Calculated properties

With RPBE ΔSCF on r²SCAN+rVV10 geometries, we obtain for a surface Ti atom (bonded to 2 O and 3 N, and to O of the adsorbate; 1.1 Å below the adsorbate-free surface's top heavy atom; one of 3 alike) beside reacted butanal (turned into C4H9O2 (with OH from the slab, on Ti)) on TiN(111) covered by 2/3 ML O + 1/3 ML OH, both on the N sites that continue the bulk lattice (adsorbed at a surface density of 1.08 × 10¹⁴ per cm²) (remark: its lab check passed, but had no case like this; an idealized termination; its calibration, in a metal, may not carry over; other products may be lower) a core-level Ti 2p3/2 binding energy (from the Fermi level, calibrated to one measured line) of 454.98 eV.